Relaxed structures from a DFT study of these cases:
- cleavage on the (100) plane of NiGa (Pm-3m)
- the (100) surface of NiGa (Pm-3m)

They can include metastable forms, forms that only their symmetry keeps from distorting, and reference structures, such as a clean host or a free molecule. Many lattices were held, and may come from another functional. Learned potentials proposed many of the starting structures, and made any amorphous part.

The crystal (NiGa), relaxed in r2SCAN with the lattice free:
{"group": "Pm-3m", "cell": {"a": 2.878}, "sites": [["Ga", "1b", 0.5, 0.5, 0.5], ["Ni", "1a", 0, 0, 0]]}

A slab (6 Ga and 6 Ni atoms), relaxed in r2SCAN with the first 4 atoms held:
12
Lattice="2.8778 0 0 0 2.8778 0 0 0 28.3" pbc="T T F"
Ni 0 0 12.006
Ga 1.439 1.439 13.445
Ni 0 0 14.883
Ga 1.439 1.439 16.322
Ni 2.868 0.015 6.405
Ga 1.43 1.451 7.638
Ni 2.866 0.014 9.182
Ga 1.435 1.445 10.565
Ni 0.001 2.873 17.744
Ga 1.443 1.434 19.218
Ni 0.009 2.865 20.664
Ga 1.444 1.428 22.103

The crystal (NiGa), relaxed in PBEsol with the lattice free:
{"group": "Pm-3m", "cell": {"a": 2.876}, "sites": [["Ga", "1b", 0.5, 0.5, 0.5], ["Ni", "1a", 0, 0, 0]]}

The crystal (NiGa), relaxed in RPBE with the lattice free:
{"group": "Pm-3m", "cell": {"a": 2.947}, "sites": [["Ga", "1b", 0.5, 0.5, 0.5], ["Ni", "1a", 0, 0, 0]]}

A slab (12 Ga and 12 Ni atoms), relaxed in r2SCAN with the first 8 atoms held:
24
Lattice="2.8778 -2.8778 0 2.8778 2.8778 0 0 0 28.3" pbc="T T F"
Ni 0 0 12.006
Ni 2.878 0 12.006
Ga 1.439 -1.439 13.445
Ga 1.439 1.439 13.445
Ni 0 0 14.883
Ni 2.878 0 14.883
Ga 1.439 -1.439 16.322
Ga 1.439 1.439 16.322
Ni 0 0 6.412
Ni 2.878 0 6.412
Ga 1.439 -1.439 7.643
Ga 1.439 1.439 7.643
Ni 0 0 9.185
Ni 2.878 0 9.185
Ga 1.439 -1.439 10.566
Ga 1.439 1.439 10.566
Ni 0 0 17.742
Ni 2.878 0 17.742
Ga 1.439 -1.439 19.216
Ga 1.439 1.439 19.216
Ni 0 0 20.662
Ni 2.878 0 20.662
Ga 1.439 -1.439 22.101
Ga 1.439 1.439 22.101

A slab (12 Ga and 12 Ni atoms), relaxed in r2SCAN with the first 6 atoms held:
24
Lattice="2.8778 -2.8778 0 2.8778 2.8778 0 0 0 29.8" pbc="T T F"
Ni 0 0 13.445
Ni 2.878 0 13.445
Ga 1.439 -1.439 14.884
Ga 1.439 1.439 14.884
Ni 0 0 16.322
Ni 2.878 0 16.322
Ga 1.439 1.439 6.419
Ni 0 0 7.696
Ni 2.878 0 7.696
Ga 1.439 -1.439 9.031
Ga 1.439 1.439 9.178
Ni 0 0 10.551
Ni 2.878 0 10.551
Ga 1.439 -1.439 11.987
Ga 1.439 1.439 12.008
Ga 1.439 -1.439 17.759
Ga 1.439 1.439 17.78
Ni 0 0 19.216
Ni 2.878 0 19.216
Ga 1.439 -1.439 20.589
Ga 1.439 1.439 20.736
Ni 0 0 22.071
Ni 2.878 0 22.071
Ga 1.439 -1.439 23.348

A slab (12 Ga and 12 Ni atoms), relaxed in r2SCAN with the first 8 atoms held:
24
Lattice="2.8778 0 0 0 5.7556 0 0 0 28.3" pbc="T T F"
Ni 0 0 12.006
Ni 0 2.878 12.006
Ga 1.439 1.439 13.445
Ga 1.439 4.317 13.445
Ni 0 0 14.883
Ni 0 2.878 14.883
Ga 1.439 1.439 16.322
Ga 1.439 4.317 16.322
Ni 0 0 6.414
Ni 0 2.878 6.414
Ga 1.439 1.439 7.636
Ga 1.439 4.317 7.636
Ni 0 0 9.184
Ni 0 2.878 9.184
Ga 1.439 1.439 10.569
Ga 1.439 4.317 10.569
Ni 0 0 17.739
Ni 0 2.878 17.739
Ga 1.439 1.439 19.213
Ga 1.439 4.317 19.213
Ni 0 0 20.644
Ni 0 2.878 20.644
Ga 1.439 1.439 22.115
Ga 1.439 4.317 22.115

A slab (12 Ga and 12 Ni atoms), relaxed in r2SCAN with the first 6 atoms held:
24
Lattice="2.8778 0 0 0 5.7556 0 0 0 29.8" pbc="T T F"
Ni 0 0 13.445
Ni 0 2.878 13.445
Ga 1.439 1.439 14.883
Ga 1.439 4.317 14.883
Ni 0 0 16.322
Ni 0 2.878 16.322
Ga 1.439 4.317 6.382
Ni 0 2.909 7.726
Ni 0 5.725 7.726
Ga 1.439 1.439 9.036
Ga 1.439 4.317 9.169
Ni 0 0.027 10.575
Ni 0 2.85 10.575
Ga 1.439 1.439 12.007
Ga 1.439 4.317 12.002
Ga 1.439 1.439 17.765
Ga 1.439 4.317 17.76
Ni 0 2.905 19.192
Ni 0 5.728 19.192
Ga 1.439 1.439 20.598
Ga 1.439 4.317 20.731
Ni 0 0.031 22.041
Ni 0 2.847 22.041
Ga 1.439 1.439 23.385
